First-principles data

| Crystal | Space group | System | Theory | Remark | γ_surf [J/m2] |
|---|---|---|---|---|---|
| (0001)-oriented CoNi2Al2 surface | R-3m, No. 166 | 9.7 Å film | r²SCAN+rVV10 | doubtful: it includes the strain energy of another functional's geometry | 2.15 |
| YScCu2Ga2 | P-3m1 | (11-20) surface, 6.4 Å film | HSE | doubtful: it includes the strain energy of another functional's geometry | 1.64 |
| (0001)-oriented ordered W0.6Mo0.4 surface | R-3m, No. 166 | 13.6 Å film | PET-MAD-S 1.6 (machine-learned potential) | - | 3.71 |
| (110)-oriented Rh3Ni7 surface | C2/m, No. 12 | 13.8 Å film | MACE-MPA-0 (machine-learned potential) | - | 2.33 |
| (001)-oriented Ti5VGa6 surface | Immm, No. 71 | 5.8 Å film | BEEF-vdW | doubtful: it includes the strain energy of another functional's geometry | 1.45 |
| (110)-oriented NiSbO2 surface | C2221, No. 20 | 8.8 Å film | TM | doubtful: it includes the strain energy of another functional's geometry | 0.46 |
| (010)-oriented Co3PdNi6 surface | P21/m, No. 11 | 5.2 Å film | HSE | doubtful: it includes the strain energy of another functional's geometry | 1.54 |
| (11-20)-oriented ordered AlP0.4Sb0.6 surface | R3m, No. 160 | 8.3 Å film | PET-OMat-S+D3(BJ) (machine-learned potential) | - | 0.73 |
| Cs3Bi2Cl9 (cesium nonachlorodibismuthate) | P321, No. 150 | (10-11) surface, 10.8 Å film | PBEsol+D3 | doubtful: it includes the strain energy of another functional's geometry | 0.23 |
| (001)-oriented PdNi2P surface | Cmcm, No. 63 | 13.0 Å film | r²SCAN | - | 2.04 |
| (110)-oriented TiIrCoAl surface | P4mm, No. 99 | 8.5 Å film | HSE03 | doubtful: it includes the strain energy of another functional's geometry | 1.75 |
| ZrRu2Si2 | I4/mmm | (100) surface, 4.1 Å film | r²SCAN+SOC | - | 2.43 |
| (10-10)-oriented Sc2HfB6 surface | P6/mmm, No. 191 | 4.7 Å film | GGA-PBEsol | - | 3.29 |
| Ba2Sr3Pd | Immm | (100) surface, 8.8 Å film | HSEsol | doubtful: it includes the strain energy of another functional's geometry | 0.46 |
| BaFeN3 | C2/m | (010) surface, 8.9 Å film | GGA-PBEsol | - | 0.48 |
| (101)-oriented U2O2Te surface | I4/mmm, No. 139 | 11.1 Å film | PBEsol+SOC | - | 1.12 |
| (100)-oriented ScHfIr2 surface | I4/mmm, No. 139 | 6.6 Å film | r²SCAN | - | 1.98 |
| SrN | C2/m | (001) surface, 13.3 Å film | r²SCAN+D3(BJ) | - | 0.70 |
| (010)-oriented CsKPt2O4 surface | Amm2, No. 38 | 7.6 Å film | GGA-PBEsol | - | 0.15 |
| (10-10)-oriented FeCo5 surface | P-62m, No. 189 | 11.1 Å film | MACE-MPA-0 (machine-learned potential) | - | 2.57 |
| L12 TaIr3 | Pm-3m | (311) surface, 3.5 Å film | LDA | doubtful: it includes the strain energy of another functional's geometry | 4.18 |
| (100)-oriented HfTi2N2 surface | Immm, No. 71 | 7.7 Å film | HSE | doubtful: it includes the strain energy of another functional's geometry | 3.03 |
| (10-10)-oriented BaMgCu2 surface | P63/mmc, No. 194 | 7.8 Å film | r²SCAN+rVV10+SOC | doubtful: it includes the strain energy of another functional's geometry | 1.04 |
| (11-20)-oriented Ir2BiO6 surface | P-31m, No. 162 | 5.3 Å film | SevenNet-0 (machine-learned potential) | not the ground state | 0.93 |
| Y3Co2Ni | P4/mmm | (110) surface, 9.4 Å film | HSE12s | doubtful: it includes the strain energy of another functional's geometry | 1.27 |
| (11-20)-oriented ordered Ga0.5Al0.5Bi surface | R3m, No. 160 | 11.2 Å film | r²SCAN | - | 0.44 |
| (11-20)-oriented Y2CF2 surface | P-3m1, No. 164 | 5.4 Å film | r²SCAN+D3(BJ) | - | 1.92 |
| (110)-oriented TiNbVSn surface | F-43m, No. 216 | 6.8 Å film | GGA-PBEsol | - | 1.98 |
| (110)-oriented Ca5Ga surface | P4/mmm, No. 123 | 7.9 Å film | vdW-DF3-opt2 | doubtful: it includes the strain energy of another functional's geometry | 0.60 |
| (10-10)-oriented SrPt2CuSi2 surface | P-3m1, No. 164 | 7.2 Å film | HSEsol | doubtful: it includes the strain energy of another functional's geometry | 1.80 |
| (11-20)-oriented ZrNb3Al2C2 surface | P3m1, No. 156 | 7.8 Å film | LDA | doubtful: it includes the strain energy of another functional's geometry | 2.73 |
| Cu3Si (tricopper silicide) | Pm-3m, No. 221 | (111) surface, 8.3 Å film | r²SCAN | - | 1.21 |